We ran revPBE on the (100) surface of BaFe2P2 (space group I4/mmm) (7.6 Å film) (remark: doubtful) and found that its density of states within about 0.2 eV of the Fermi energy is 1.222 states/eV per atom. We ran DFT (PBEsol) on the (100) surface of Ga4AlPAs4 (space group Imm2) (6.0 Å film) and found that its E_surf is 0.8 J/m^2. When a neutral vacancy on the vanadium sublattice (v_V) in α-O₄Sr₂V (space group No. 139) (35-atom simulation cell) is calculated with DFT (PBEsol), the net μ_spin per cell is 0.000 μB and the maximum spin magnetic moment on a single atom is 0.000 μB. We ran DFT (PBEsol) on a neutral N interstitial (Nᵢ) in AlN₄Sc₃ (space group No. 139) (32-atom supercell, referenced to the pure elements) (remark: doubtful: it includes the strain energy of another functional's geometry) and found that its defect formation energy is 2.2 eV.